At the DFT (r2SCAN) level, AuLuSi(11-20) in P-6m2 (film thickness 4.3 Å) shows a surface energy per unit area of 1.52 J m-2.
According to GAM, CScTeY(11-20) in P6_3mc (film thickness 7.3 Å) (remark: doubtful: it includes the strain energy of another functional's geometry) has a surface energy per unit area of 0.63 J m-2.
According to DFT (r2SCAN), LiO2Ta in P6_3/mmc has a unit-cell edge length a of 2.894 Å, a c lattice constant of 10.47 Å, a density of 9.612 g cm⁻³, a mean distance to the closest neighbouring atom of 2.114 Å and a shortest nearest-neighbor distance of 2.105 Å.
At the r2SCAN+rVV10 level, Au2In7Sr3(100) in C2/m (film thickness 15.0 Å) shows a vacuum work function of 3.51 eV.
At the SevenNet-0 (machine-learned potential) level, a neutral Pd-on-Ge antisite defect (Pd_Ge) in Ge2PdY2 in P4/mbm (30-atom host supercell, chemical potentials taken from the elemental phases) shows a formation energy of 0.53 eV.
At the hybrid DFT (HSE06) level, a Pt-for-Ni substitution (Pt_Ni) in CuNiZnZr in F-43m (1 of 8 replaced) shows a substitutional energy of -1.37 eV.
According to BEEF-vdW, a neutral Hf monovacancy (V_Hf) in C3Hf2OZr2 in R-3m (32-atom host supercell, chemical potentials taken from the elemental phases) (remark: doubtful: it includes the strain energy of another functional's geometry) has a formation energy of 6.86 eV.
At the rVV10 level, a free-standing 2D crystal of Cl4GeMn in C2/m (1 ML) shows a maximum local spin moment of 4.485 Bohr magnetons.
According to vdW-DF-C09, rutile O2W has an electronic density of states near the Fermi level (within about 0.4 eV) of 0.312 states/eV per atom.
According to hybrid DFT (HSE06), a S-for-O substitution (S_O) (site 4 of 5) in pseudowollastonite-type O3SiSr (1 of 18 replaced) has a calculated largest eigenvalue gap in the neighborhood of the Fermi level of 5.568 eV and a calculated occupied-unoccupied gap of 5.568 eV.
According to rSCAN, neutral N in an interstitial position (N_i) in CNb2S MAX phase (32-atom host supercell, chemical potentials taken from the elemental phases) (remark: doubtful: it includes the strain energy of another functional's geometry) has a formation energy of 2.68 eV.
At the DFT (r2SCAN) level, a Re-for-Ir substitution (Re_Ir) in Ge4Ir in P3_121 (1 of 6 replaced) shows a substitutional energy of 1.71 eV.
At the hybrid DFT (HSE06) level, a neutral Cr monovacancy (V_Cr) (site 2 of 2) in Cr2O6SnZn in R3 (calculated in a cell of 40 atoms) shows a calculated largest eigenvalue gap in the neighborhood of the Fermi level of 2.214 eV, a calculated occupied-unoccupied gap of 2.214 eV, a net spin magnetic moment per cell of 18 Bohr magnetons and a maximum local spin moment of 2.626 Bohr magnetons.
At the mBJ level, ZnGa2SSe3 in P1 shows a calculated largest eigenvalue gap in the neighborhood of the Fermi level of 2.815 eV and a calculated occupied-unoccupied gap of 2.815 eV.
According to r2SCAN+D3(BJ)-ATM, AgAl2Cu4(100) in I4/mmm (film thickness 7.5 Å) has an electronic density of states near the Fermi level (within about 0.2 eV) of 0.285 states/eV per atom.
According to HSE06+D3, Ga3In3SSe5 in Cm has a calculated smallest direct gap of 1.580 eV.
At the r2SCAN+rVV10 level, a Cd-for-Mn substitution (Cd_Mn) in orthorhombic perovskite F3KMn in Pnma (1 of 8 replaced) (remark: not the ground state; doubtful: it includes the strain energy of another functional's geometry) shows a substitutional energy of 1.55 eV.
At the r2SCAN+D4 level, an As-for-P substitution (As_P) (site 2 of 2) in AuP5Sr8 in I-4 (1 of 10 replaced) shows a substitutional energy of -0.17 eV.
According to hybrid DFT (HSE06), a Sb-for-Se substitution (Sb_Se) (next to 1 Li and 3 Zn) in LiSe2TlZn in P3m1 (1 of 12 replaced) (remark: doubtful) has a net spin magnetic moment per cell of 0.500 Bohr magnetons and a maximum local spin moment of 0.172 Bohr magnetons.
At the hybrid DFT (HSE06) level, a (100)-oriented film of OPdSc3 (around 9 Å in thickness, indices relative to the ordered structure's axes, outermost Sc exchanged for In) shows an electronic density of states near the Fermi level (within about 0.2 eV) of 0.540 states/eV per atom.
At the HISS level, a (11-20)-oriented film of Gd2O3 (with a thickness of about 7 Å) shows a valence band maximum below the vacuum level of 5.46 eV.
According to optB88-vdW, ordered Hf0.5Zr2.5Ru2(110) in P4/mmm (film thickness 4.6 Å) has a vacuum work function of 4.19 eV.
At the r2SCAN+SOC level, Nb3Rh(110) in Fm-3m (film thickness 9.0 Å) shows a surface energy per unit area of 2.36 J m-2.
At the DFT (PBEsol) level, AgCuIn2Se4 in I-42m shows a calculated occupied-unoccupied gap of 0.000 eV.